First-principles data

At the HSE06+D3 level, Na2SbBr5 [P-1] (window: 150 450) shows a scattering efficiency of the strongest Raman line between 150 and 450 cm⁻¹ in HSE06 of 4967.3 10⁻⁹ per cm and steradian, a scattering efficiency of all the Raman lines between 150 and 450 cm⁻¹, longitudinal ones aside, in HSE06 of 9661.2 10⁻⁹ per cm and steradian, a share of the strongest Raman line between 150 and 450 cm⁻¹ in the spectrum's area, in HSE06 of 41 % and a highest vibration at Γ, without the longitudinal shift, in HSE06 of 257 cm⁻¹.